According to r2SCAN meta-GGA, Ag3O (P-31m, #162) has a minimum over directions of the r2SCAN phonon-limited resistivity ρ at 300 K of 42.55 uOhm cm. At the Boltzmann equation in r2SCAN level, CdAg2SiSe4 (I-42m, #121) shows a mean phonon Γ/ω at 300 K (r2SCAN BTE) of 8.00 %. At the r2SCAN+rVV10, for the best-conducting or the mean polarisation level, In5Se8 (F-43m) (remark: above a zero of ε1 at 0.83 eV that is too damped to count) shows a lowest plasmon energy ħω_p (highest-conductivity or averaged polarization) of 15.97 eV. At the HSE06 hybrid DFT level, Ti2ZnMgO6 (R3, #146) shows an ω_max(Γ) in HSE06 without LO-TO splitting of 722 cm-1, a HSE06 integrated intensity of the strongest infrared band of 2328 km/mol per formula unit, a summed intensity of all IR-active modes per unit volume with the HSE06 hybrid functional of 113.68 km/mol per Å³ and a fraction of the total IR intensity in the strongest line (HSE06) of 20 %. At the r2SCAN meta-GGA level, Ba4Ti3O10 (I4/mmm) shows a calculated VBM–CBM gap of 2.14 eV. At the HSE06 hybrid DFT level, ScAlN2 (Pna21) shows a calculated minimum direct energy gap of 4.32 eV, a theoretical density of 3.44 g/cm³ and a decomposition energy (negative if stable) of 176 meV atom⁻¹. At the r2SCAN, from the optical spectrum level, Pd6Ag3Sb (C2/m) shows an intraband plasma energy ħω_p of 4.45 eV. According to Boltzmann equation in PET-OMat, on a structure that the potential relaxed and DFT didn't, LaRbS2 (R-3m, #166) (temperature: 300) has a proportion of lattice thermal conductivity due to interband phonon tunnelling at 300 K (Boltzmann transport, machine-learned interatomic potential) of 3.16 %, a 4ph share of the total scattering rate of heat-carrying phonons at 300 K (phonon BTE with an ML potential) of 13.9 %, a MFP below which phonons contribute 50% of κ_lat at 300 K (ML potential, BTE) of 18.3 nm, a κph(300 K) along a from Boltzmann transport with a machine-learned force field of 3.10 W/m-K, a lattice thermal conductivity along the b axis at 300 K from the Boltzmann transport equation with a machine-learning potential of 3.10 W/m-K and a MLIP-based BTE lattice thermal conductivity along c at 300 K of 1.60 W/m-K.